Simulation summary

Within r²SCAN+rVV10 on rev-vdW-DF2 geometries, an ordered monolayer of the silanetriol C11H26O4Si (O-H* + R-Si(OH)3 → O-Si(OH)2R* + H2O, R = 11-hydroxyundecyl) on α-quartz SiO$_{2}$(0001) surface with a geminal silanol density of 9.7 nm⁻² (Γ = 4.87 molecules nm⁻², 1/cell) (remark: this kind of calculation missed its lab check; such changes were mostly too negative; the silanes aren't cross-linked; includes a rearrangement of the surface) is found to have a coating-induced work function change Δφ from the vacuum level shift under flat-band conditions of -0.92 eV.